Computed values

With optB86b-vdW, we obtain for MgCd2SnO4 (Amm2) a hole mass (harmonic mean over directions) of 0.638 m_e.
In the lab, MnTe2 (Pa-3) shows an ordered moment of 5 μB (pyrite, for Mn). With rev-vdW-DF2, we obtain for manganese ditelluride (Pa-3) a density of states within about 0.4 eV of the Fermi level of 0.837 states/eV per atom, a spin polarisation near the Fermi level of -32.56 % and a largest spin moment on one atom of 3.181 μB.